{"formula": "MnP4O11", "sg": "P21/c, monoclinic", "xc": "r²SCAN+U", "modulus of elasticity in shear [GPa]": 26.4, "Young's modulus of elasticity [GPa]": 63.9, "Poisson's ratio σ": 0.21, "mass density [g cm⁻³]": 2.65, "bulk modulus −V(∂P/∂V) [GPa]": 33.3, "AU": 0.77}